First-principles data

Calculations on AgZnCrF6 (space group P-31c, #163) with r²SCAN+U yield an electrons per atom (filled shells, Ag 4d) of 10, a band centre from the valence band top (filled shells, Ag 4d) of -0.65 eV, an electrons per atom (filled shells, Zn 3d) of 10, a band centre from the valence band top (filled shells, Zn 3d) of -4.74 eV, an electrons per atom (filled shells, Cr 3d) of 3.9 and a band centre from the valence band top (filled shells, Cr 3d) of -2.76 eV.

Calculations on Mg16ZnAl12 (space group Cm, #8) with r²SCAN yield an electrons per atom (filled shells, Zn 3d) of 10, a band centre from the Fermi level (filled shells, Zn 3d) of -7.68 eV, an electrons per atom (filled shells, Al 3p) of 3.0 and a band centre from the Fermi level (filled shells, Al 3p) of -3.28 eV.

Calculations on LaSc4Zn5 (space group P4/mmm) with r²SCAN yield an electrons per atom (filled shells, La 5d) of 2.8, a band centre from the Fermi level (filled shells, La 5d) of -1.60 eV, an electrons per atom (filled shells, La 4f) of 0.2, a band centre from the Fermi level (filled shells, La 4f) of -0.93 eV, an electrons per atom (filled shells, Sc 3d) of 2.1 and a band centre from the Fermi level (filled shells, Sc 3d) of -1.55 eV.

With r²SCAN, we obtain for K3NbO3S (space group P21/m) an electrons per atom (filled shells, S 3p) of 5.0 and a band centre from the valence band top (filled shells, S 3p) of -0.65 eV.

With r²SCAN, we obtain for Er9Fe10Ge10 (space group Immm, #71) an electrons per atom (filled shells, Er 5d) of 2.2, a band centre from the Fermi level (filled shells, Er 5d) of -2.48 eV, an electrons per atom (filled shells, Fe 3d) of 6.7, a band centre from the Fermi level (filled shells, Fe 3d) of -2.70 eV, an electrons per atom (filled shells, Ge 4s) of 1.4 and a band centre from the Fermi level (filled shells, Ge 4s) of -9.03 eV.

Calculations on La2MnZnC (space group P4/mmm, #123) with r²SCAN yield an electrons per atom (filled shells, Zn 3d) of 10, a band centre from the Fermi level (filled shells, Zn 3d) of -7.14 eV, an electrons per atom (filled shells, C 2p) of 3.4 and a band centre from the Fermi level (filled shells, C 2p) of -2.39 eV.

Calculations on La3Pd4Sb4 (space group Immm, #71) with r²SCAN yield an electrons per atom (filled shells, La 5d) of 2.1, a band centre from the Fermi level (filled shells, La 5d) of -2.39 eV, an electrons per atom (filled shells, La 4f) of 0.2, a band centre from the Fermi level (filled shells, La 4f) of -1.87 eV, an electrons per atom (filled shells, Pd 4d) of 9.4 and a band centre from the Fermi level (filled shells, Pd 4d) of -3.23 eV.

With r²SCAN, we obtain for Ca3Ga2Si4 (space group C2/m) an electrons per atom (filled shells, Ga 4s) of 1.1, a band centre from the Fermi level (filled shells, Ga 4s) of -8.06 eV, an electrons per atom (filled shells, Ga 4p) of 2.7, a band centre from the Fermi level (filled shells, Ga 4p) of -3.68 eV, an electrons per atom (filled shells, Si 3p) of 3.3 and a band centre from the Fermi level (filled shells, Si 3p) of -3.82 eV.

Calculations on KNiAsF6 (space group P3, #143) with r²SCAN+U yield an electrons per atom (filled shells, As 4p) of 1.3, a band centre from the valence band top (filled shells, As 4p) of -5.14 eV, an electrons per atom (filled shells, F 2p) of 5.6 and a band centre from the valence band top (filled shells, F 2p) of -3.56 eV.

Calculations on Zn3Ga2Al2 (space group P-1) with r²SCAN yield an electrons per atom (filled shells, Zn 3d) of 9.9, a band centre from the Fermi level (filled shells, Zn 3d) of -7.90 eV, an electrons per atom (filled shells, Ga 4s) of 1.3, a band centre from the Fermi level (filled shells, Ga 4s) of -6.29 eV, an electrons per atom (filled shells, Ga 4p) of 2.5 and a band centre from the Fermi level (filled shells, Ga 4p) of -3.86 eV.

With r²SCAN+rVV10, we obtain for C22H26Br2CuN2O4 (space group P-1, #2) an electrons per atom (filled shells, C 2p) of 2.8, a band centre from the valence band top (filled shells, C 2p) of -5.11 eV, an electrons per atom (filled shells, O 2p) of 4.6, a band centre from the valence band top (filled shells, O 2p) of -4.92 eV, an electrons per atom (filled shells, Br 4p) of 5.0 and a band centre from the valence band top (filled shells, Br 4p) of -3.08 eV.

With r²SCAN+rVV10, we obtain for Sn3TeS8 (space group R-3m, #166) an electrons per atom (filled shells, Sn 5s) of 1.2, a band centre from the valence band top (filled shells, Sn 5s) of -8.37 eV, an electrons per atom (filled shells, Sn 5p) of 2.0, an electrons per atom (filled shells, Te 5s) of 2.0, a band centre from the valence band top (filled shells, Te 5s) of -11.14 eV and an electrons per atom (filled shells, Te 5p) of 3.0.